Within LAK on r2SCAN geometries, an H atom (neighbours In at 1.87 Å (which has 4 O), Zn at 1.91 Å (4 O); nearest O at 2.62 and 2.74 Å) at an O vacancy holding two H (charge +2; as one H on metal and a hydroxyl; the missing O was bonded to 2 In and 2 Zn; nearest metals In at 2.1 Å, Zn at 2.1 Å, Zn at 2.4 Å, In at 2.8 Å and Zn at 3.0 Å) in a-In-Zn-O (cation ratio In:Zn = 1:2) (remark: such values missed their lab check, which had only other elements; a learned potential made the glass) is found to have a quadrupolar coupling C_Q(²H) of 0.050 MHz and an EFG asymmetry parameter η of 0.11. Within RPBE, chlorine volume diffusion in crystalline fcc copper (remark: the same calculation in r2SCAN missed its lab check) is found to have an energy of substitutional Cl relative to the lowest-energy Cl configuration there of 0.00 eV and a relative energy of the substitutional Cl–vacancy pair on Cu sites, referenced to the most stable Cl state there of 0.24 eV. Re on the Si site in 4H-SiC (4H polytype, charge 0, spin 1/2, on the hexagonal site of Si, about Cs symmetry, nucleus: Si with 4 C at 1.86 to 1.89 Å, 3.11 Å from the atom with the most spin) was studied in DFT-HSE06 (remark: a mean over unlike nuclei or directions), where its integrated spin magnetization in the atom's Voronoi volume equals 0.016 electrons, its site-projected net spin of s character (PAW sphere) equals 0.002 electrons, its integrated p spin density inside the atomic PAW sphere equals 0.008 electrons and its d-projected spin magnetization within the atom's PAW sphere equals 0.002 electrons. The complex formed by Be on the Ga site and Ti on the Ga site in β-Ga2O3 (charge 0, on the Ga site with 4 O at 1.84 to 1.87 Å and the Ga site with 6 O at 1.94 to 2.08 Å, atom: Ti with 6 O at 1.81 to 2.24 Å, part of the defect) was studied in DFT-r2SCAN, where its ground-state partial charge on titanium from Bader analysis equals 2.31 e. Within HSE06 on r2SCAN geometries, an In atom (bonded to 6 O at 2.04 to 2.47 Å) in a-In-Ga-O (cation ratio In:Ga = 2:1) (non-defective cell, melt-quench realization 6) (remark: such values missed their lab check, which had only other elements; a learned potential made the glass) is found to have a QCC C_Q for In-115 of 434 MHz. Fe at an interstitial site in alpha-Al2O3 (charge +2, atom: O with 4 Al at 1.89 to 2.06 Å and 1 Fe at 1.95 Å, 2.0 Å from the defect) was studied in DFT-r2SCAN (remark: the ground state's spin is unsure), where its ground-state partial charge on oxygen from Bader analysis equals -1.57 e and its shift in the QTAIM atomic charge of O from its value in the defect-free crystal equals 0.10 e. Within r2SCAN+rVV10, the reaction Si-O + H2S → Si-SH + H-O of one molecule with one Si-O bond in porous organosilicate glass (SiCOH) with two methyl groups to three Si (modelled as Si27C18O45H54) (at one 1.63 Å bond picked for a low transition state, with the attacked Si bonded to 3 O and 1 C, and the leaving O to 2 Si at an angle of 144° to the bond, in the product) (remark: the glass is a bond-switching model) is found to have a Bader charge on Si at the site of attack of 3.02 e, a Bader charge of the leaving oxygen of -1.48 e, a partial charge (Bader) on the molecule's S of -0.64 e and a Bader charge q(H) of the transferred atom of 0.63 e. The V_N–F complex in VN [P-6m2] (F with 6 V and 8 N neighbors) was studied in DFT-r2SCAN, where its lowest of the three local vibrational mode energies of F (host atoms fixed) equals 50 meV, its energy quantum of the second-highest of the three localised fluorine vibrations with the host held fixed equals 50 meV and its highest vibrational mode energy ħω of F (host atoms fixed) equals 50 meV. An In atom (with a share of the trapped electrons; neighbours O at 2.11, 2.16, 2.16 and 2.20 Å; nearest metal Zn at 2.58 Å; 2.67 Å from the defect) at interstitial H (charge -1; as a hydroxyl; nearest metals Ga at 2.5 Å, In at 2.6 Å, In at 2.7 Å, Zn at 2.8 Å and In at 2.8 Å) in amorphous mixed oxide of indium, gallium and zinc in the atomic proportions 3:1:1 was studied in HSE06 on r2SCAN geometries (remark: such values missed their lab check, which had only other elements; a learned potential made the glass; it may ionize in a larger cell; metals trap two of the electrons, and in HSE06 such forms are almost never as stable as charge +1; the sign means little, as η is near 1), where its QCC C_Q for In-115 equals 174 MHz and its EFG asymmetry parameter η equals 0.97. Within r2SCAN+rVV10, the ligand transfer O* + CCl4 → O-CCl3* + Cl*, which hands Cl to a top W atom (originally bonded to 5 O) on clean monoclinic WO3(001) surface (cell area 1.08 nm²) is found to have a length of the Cl–W bond formed in the reaction, in the product geometry of 2.39 angstrom and a length of the C–O bond formed in the reaction, in the product geometry of 1.34 angstrom. Sc on Hf's site next to Sc on Hf's site in HfZrO4 [Pc] (polar orthorhombic phase, Hf and Zr in alternate (001) planes, charge -1, spin 1/2, about C1 symmetry, nucleus: O with 2 Zr at 2.04 to 2.14 Å and 1 Hf at 2.15 Å, 2.77 Å from the atom with the most spin) was studied in DFT-HSE06 (remark: this charge is never the stable one), where its principal component of A(¹⁷O) with the smallest absolute value equals -0.90 MHz, its ¹⁷O principal hyperfine coupling constant (middle by magnitude) equals -1.01 MHz, its ¹⁷O A-tensor eigenvalue of largest magnitude equals -14.2 MHz and its core correction A1c to the ¹⁷O Fermi-contact hyperfine coupling equals 3.47 MHz. Sr,Mo co-doped antipolar orthorhombic Pbca ZrO2 with 3.12% Sr and 3.12% Mo on the cation sites (unstressed, disorder represented by a single Zr30SrMoO64 quasirandom cell) was studied in r2SCAN+rVV10, where its cell volume per cation equals 33.84 Å3. the gas-phase ligand exchange Ni(Me-amd)2 + SiH2Cl2 → Ni(Me-amd)Cl + SiH2ClN(C(CH3)(NCH3))(CH3) (Me-amd: N,N'-dimethylacetamidinate) was studied in PBE0-D3(BJ)//ωB97X-D3(BJ) (remark: not checked against measurements; the saddle lies below the separated products; spin-contaminated; part of the path wasn't followed, so the barrier may be higher), where its enthalpy change from the separated reactants to the singlet activated complex at 298 K equals -31.8 kJ/mol. non-polar orthorhombic (Pbcn) Hf0.5Zr0.5O2 with Mg on 3.12% of the cation sites and W on 3.12% of the cation sites (stress-free, one quasi-random Hf15Zr15MgWO64 cell) was studied in HSE06 on r2SCAN+rVV10 geometries (remark: not checked against measurements), where its energy difference from the polar Pca2_1 phase, E − E(Pca2_1) equals 1.0 meV per formula unit. the reaction Si3H8* → SiH3SiHSiH3* + H* on Si-terminated TaSi2(10-12) precovered with 7.9 CH3 per nm² (1.53 nm² cell) was studied in RPBE//rev-vdW-DF2 (remark: the layer has a lower arrangement that the search missed; the saddle has no imaginary mode on a rigid slab; the surface itself rearranges; counts from the reactant's rearranged layer; the top may be too high, as its layer is in a higher form than the reactant's; any barrier to entering the layer is left out; the saddle is mainly another motion than the bond's breaking; further bonds break past the saddle), where its ETS relative to the gas-phase reactant equals 3.27 eV. Within DFT-HSE06, Nb on the Al site in ordered Sc0.125Al0.875N [Cm] (chemically ordered alloy, 2a site, 4 N neighbors, mean bond length 1.91 Å) is found to have a d_min(Nb–N), q = +2 of 1.91 angstrom, a distance of the Nb atom from the lattice site, charge +2 of 0.05 angstrom, a d_min(Nb–N), q = +1 of 1.96 angstrom, a distance of the Nb atom from the lattice site, charge +1 of 0.09 angstrom, a d_min(Nb–N), q = 0 of 2.06 angstrom and a distance of the Nb atom from the lattice site, charge 0 of 0.28 angstrom. Within DFT-r2SCAN, an O atom (bonded to 4 In; 3.28 Å from the defect) at interstitial H (charge +1; as a hydroxyl; nearest metals In at 2.7 Å, Zn at 2.7 Å, In at 2.8 Å, In at 2.9 Å and In at 3.2 Å) in a-In-Zn-O (cation ratio In:Zn = 5:1) (remark: not checked against measurements; a learned potential made the glass; includes a lasting rearrangement of the glass; without the cell's charged background, about 0.2 eV higher per unit of positive charge; with the core hole its sign may differ) is found to have an initial-state oxygen 1s core-electron binding energy minus its mean value in the film without defects of -0.18 eV and an initial-state chemical shift of the O 1s XPS binding energy from the same atom's defect-free value of -0.13 eV. The band of the Mo-S stretch of S bonded to Mo and Zn (one mode per cell) at the reacting site after the step S-H* + MoO2Cl2 → S-MoO2Cl* + HCl on one-third dissociated H2S monolayer on zinc-blende ZnS(110) (one molecule per surface Zn, fragments SH and H) (simulation cell of 1.2 nm²) was studied in rev-vdW-DF2 (remark: the product may have lower forms), where its d_avg of the bonds involved in the stretching mode equals 2.260 angstrom. The complex formed by Al on the Ti site and H at an interstitial site in rutile TiO2 (charge -1, spin 1/2, about C1 symmetry, nucleus: Ti with 6 O at 1.97 to 2.04 Å, with the most spin) was studied in DFT-HSE06 (remark: hardly checked against measurements for such a metal; the orbital term is left out, and may be large), where its ⁴⁷Ti anisotropic hyperfine coupling b (A∥ = a + 2b) equals 13.4 MHz. Within DFT-r2SCAN, an O atom (bonded to 2 In and 2 Zn; 3.27 Å from the defect) at an O vacancy holding two H (charge 0; as two H on metals; the missing O was bonded to 1 In, 1 Ga and 2 Zn; nearest metals In at 2.1 Å, Zn at 2.1 Å, Zn at 2.1 Å, Ga at 2.5 Å and Zn at 3.4 Å) in amorphous mixed oxide of indium, gallium and zinc in the atomic proportions 1:1:2 (remark: such values missed their lab check; a learned potential made the glass) is found to have a ¹⁷O quadrupolar coupling constant C_Q of -0.89 MHz and an EFG asymmetry parameter η of 0.54. Within DFT-PBEsol, the band of the antisymmetric Mo-Cl stretch of Cl bonded to Mo (the lower in wavenumber of 2 such; one mode per cell) at the reacting site after the step O-MoCl4* + SiH4 → O-MoHCl3* + SiH3Cl (earlier: MoCl5 binds at O-H and loses Cl as HCl) on α-cristobalite SiO2(101) with 4.9 single silanols per nm² (1.6 nm² cell) (remark: the product may have lower forms) is found to have a d_avg of the bonds involved in the stretching mode of 2.305 angstrom. Within DFT-r2SCAN, Zn2SnO4 (P4122) with 6.25% F substitution for O (3.1×10²¹ cm⁻³) (supercell with periodic neutral dopants, first shell 3 Zn and 1 Sn, lattice vectors of the undoped host (r2SCAN), local symmetry 1, scalar-relativistic (no SOC)) (remark: not checked against measurements; another form is close in energy, and other methods may prefer it) is found to have a height of the Fermi level above the conduction band bottom for rigid-band doping of the pure crystal to the same free-electron density of 1.912 eV and a rigid-band DOS at EF of the host at the same n-type carrier concentration of 3.6e+21 per eV per cm³. Within TASK, a near-interface V_Si for SiO2 on polar-face 4H-SiC (model 3) (3.2 Å inside 4H-SiC from interface 1, where its Si face (0001) meets SiO2, site bonded to 4 C) (remark: one site in one model; the defect moves or rebonds away from this site; a broken-symmetry spin state; the same calculation in HSE06 missed its lab check) is found to have a (+1/0) charge transition level above the VBM of 4H-SiC of 1.55 eV and a (0/-1) charge transition level above the VBM of 4H-SiC of 0.71 eV. The complex formed by Si on the Hf site and Sr on the Hf site in monoclinic HfO2 [P2_1/c] (charge -1, spin 1/2, about C1 symmetry, nucleus: Hf with 7 O at 1.99 to 2.27 Å, 2.16 Å from the atom with the most spin) was studied in DFT-HSE06 (remark: this charge is never the stable one), where its integrated spin magnetization in the atom's Voronoi volume equals -0.014 electrons, its site-projected net spin of s character (PAW sphere) equals -0.001 electrons, its integrated p spin density inside the atomic PAW sphere equals -0.001 electrons and its d-projected spin magnetization within the atom's PAW sphere equals -0.013 electrons.